crystal; symmetry; method; result
YScIn2N4; C2/m; PET-OMAD-S (machine-learned potential); "shear modulus (VRH average) 101.4 GPa; E_VRH 254.4 GPa; polycrystalline Poisson's ratio ν (Hill average) 0.254"
GaBiTe2; R-3m; PET-MAD-S 1.6 (machine-learned potential); "shear modulus (VRH average) 20.14 GPa; E_VRH 50.24 GPa; elastic constant C11 59.84 GPa; elastic constant C12 13.72 GPa; elastic constant C13 26.64 GPa; elastic constant C33 44.61 GPa"
Th2S2SeH2; R-3m; PET-OMat-S+D3(BJ) (machine-learned potential); "shear modulus (VRH average) 30.37 GPa; E_VRH 76.34 GPa; elastic constant C11 161.9 GPa; elastic constant C12 49.35 GPa; elastic constant C13 19.51 GPa; elastic constant C33 52.16 GPa"
KAgF6; R-3m; SevenNet-l3i5+D3(BJ) (machine-learned potential); "shear modulus (VRH average) 8.56 GPa; E_VRH 23.18 GPa; elastic constant C11 42.97 GPa; elastic constant C12 25.41 GPa; elastic constant C13 15.25 GPa; elastic constant C33 40.86 GPa"
Rb2MgZn2Se4; C2/m; GGA-PBEsol; "shear modulus (VRH average) 17.41 GPa; E_VRH 43.87 GPa; polycrystalline Poisson's ratio ν (Hill average) 0.260; aggregate compressional wave velocity V_P 3.413 km/s; polycrystalline shear wave velocity 1.944 km/s"
MgCd2S2Te; Cm; SevenNet-0 (machine-learned potential); "shear modulus (VRH average) 12.62 GPa; E_VRH 34.55 GPa; polycrystalline Poisson's ratio ν (Hill average) 0.368; aggregate compressional wave velocity V_P 3.741 km/s; polycrystalline shear wave velocity 1.707 km/s; Θ_D (elastic) 188.3 K"
PtBiS; P213; PET-MAD-S 1.6 (machine-learned potential); "shear modulus (VRH average) 33.08 GPa; E_VRH 88.89 GPa; elastic constant C11 141.8 GPa; elastic constant C12 71.30 GPa; elastic constant C44 31.69 GPa; polycrystalline Poisson's ratio ν (Hill average) 0.344"
AgIn2BiTe2; I-4m2; PET-OMat-S (machine-learned potential); "shear modulus (VRH average) 12.83 GPa; E_VRH 34.08 GPa; polycrystalline Poisson's ratio ν (Hill average) 0.328; aggregate compressional wave velocity V_P 2.886 km/s; polycrystalline shear wave velocity 1.459 km/s; Θ_D (elastic) 146.4 K"